Computed values

compound; case; theory; remark; (-1/-2) charge transition level above the VBM of amorphous ZrO2 [eV]
oxygen interstitial near the heterointerface of an amorphous ZrO2 film on amorphous Al2O3; amorphous Al2O3 side of interface 1, depth 1.5 Å, bound to 1 Al and 3 Zr in the +2 charge state, 3 Al and 1 Zr in the -2 state; HISS; "one site in one model; a metastable level in HSE06; includes a wider rearrangement of the stack; not converged with the cell's size; the same calculation in HSE06 missed its lab check"; 1.09